Calculated properties

formula & space group & case & functional & remark & result \\
\hline
NbSe$_2$ICl & P$\bar{1}$, No. 2 & neutral Se vacancy defect (Vac$_{Se}$) (site 2 of 2), 30-site supercell & HSEsol & - & calculated largest energy gap near the Fermi level 1.808 eV; calculated gap between the highest occupied and lowest unoccupied levels 1.808 eV \\
SnGeSi & P-3m1 & neutral Ge vacancy, 24-atom cell, from the pure elements & r2SCAN & doubtful & formation enthalpy 0.01 eV \\
(110)-oriented TiNiCuAl surface & F$\bar{4}$3m, No. 216 & 6.2 Å thick & HSE06 & - & near-Fermi-level density of states (DOS, window half-width ≈ 0.2 eV) 0.423 states/eV per atom \\
Cs$_2$GeAs$_2$ & Ibam, No. 72 & Ba atom occupying a Cs lattice site (Ba$_{Cs}$), x_Ba = 12.5% & PBEsol & doubtful: the moment doesn't fit the electron count, so bands are partly filled on this k-mesh & net spin magnetic moment per cell 0.665 μB; largest local magnetic moment (spin contribution) 0.040 μB \\
Hf$_2$Nb$_2$TiC$_5$ & R$\bar{3}$m, No. 166 & - & LDA & doubtful: it includes the strain energy of another functional's geometry & ΔE$_f$ -0.88 eV atom⁻¹ \\
nickel disilicide & Fm$\bar{3}$m, No. 225 & - & HSE06 & - & near-Fermi-level density of states (DOS, window half-width ≈ 0.4 eV) 0.247 states/eV per atom \\
(110)-oriented Bi$_2$Ge$_2$O$_7$ surface & C2/m, No. 12 & 5.7 Å thick & HSE06 & - & calculated energy band gap 3.94 eV \\
SrCoO$_2$Br & Cmcm, No. 63 & Te atom occupying a Br lattice site (Te$_{Br}$), sublattice concentration 1/6 & HSE06 & doubtful: it includes the strain energy of another functional's geometry & energy of substitution 3.39 eV \\
Rb2MgSnTe4 & I-42m & - & HLE17 & - & calculated energy band gap 1.38 eV \\
Sc$_2$Ru$_{12}$P$_7$ & P$\bar{6}$, No. 174 & S atom occupying a P lattice site (S$_{P}$) (7-fold site), sublattice concentration 1/14 & SevenNet-l3i5 (machine-learned potential) & - & energy of substitution 1.03 eV \\
(101)-oriented SrY$_4$In$_5$ surface & P4/mmm, No. 123 & 11.1 Å thick & HSE06 & doubtful: it includes the strain energy of another functional's geometry & surface energy 1.05 J m-2 \\
Ca$_2$Rh$_3$Al & R$\bar{3}$m, No. 166 & - & PBEsol & - & near-Fermi-level density of states (DOS, window half-width ≈ 0.4 eV) 0.675 states/eV per atom \\
NbTi$_2$TeSe$_5$ & Cm, No. 8 & - & HSE06 & doubtful: it includes the strain energy of another functional's geometry & ΔE$_{mix}$ vs. C2/m NbTi$_2$Te$_6$ and C2/m NbTi$_2$Se$_6$ 3.852 meV per atom \\
CrGeO$_4$ & I4$_1$md, No. 109 & neutral Ge-on-Cr antisite defect (Ge$_{Cr}$), 36-atom supercell, referenced to the pure elements & PBEsol & - & formation enthalpy 0.70 eV \\
Sc3BPb & R-3m & Al substituting for Pb, 1 in 7 & HSE06 & doubtful: it includes the strain energy of another functional's geometry & energy of substitution 1.10 eV \\
(110)-oriented Hf$_3$Fe$_2$Cu surface & P4/mmm, No. 123 & 10.9 Å thick & HSE06 & - & electron work function 4.22 eV \\
L10 VPt & - & - & LDA (VWN) & - & near-Fermi-level density of states (DOS, window half-width ≈ 0.2 eV) 0.709 states/eV per atom; average Fermi velocity 4.540 10⁵ m/s \\
TlIn$_4$I$_5$ & R$\bar{3}$m, No. 166 & - & vdW-DF2 & - & calculated largest energy gap near the Fermi level 1.550 eV; calculated gap between the highest occupied and lowest unoccupied levels 1.550 eV \\
(110)-oriented ZrAu$_2$Al surface & Fm$\bar{3}$m, No. 225 & 9.3 Å thick & HSE06 & doubtful: it includes the strain energy of another functional's geometry & surface energy 1.41 J m-2 \\
Ta4W & I4/m & (100) surface, 3.6 Å film & LDA & - & near-Fermi-level density of states (DOS, window half-width ≈ 0.2 eV) 1.253 states/eV per atom \\
Y2Sc2AlN5 & C2/m & - & HSE12s & - & calculated minimum direct band gap 2.367 eV \\
(11$\bar{2}$0)-oriented RuCo$_2$Ag surface & P3m1, No. 156 & 3.9 Å thick & PBEsol & - & surface energy 2.29 J m-2 \\
(11$\bar{2}$0)-oriented KTlAu$_2$Te$_2$ surface & P$\bar{3}$m1, No. 164 & 11.6 Å thick & PBEsol & - & valence band maximum below the vacuum level 4.47 eV \\
fluorite calcium fluoride & - & Nb atom occupying a Ca lattice site (Nb$_{Ca}$), x_Nb = 5% & r2SCAN & - & length of lattice vector a 5.431 Å; mean distance between the dopant and its 8 nearest neighbours 2.320 Å; volume change per atom -0.446 % \\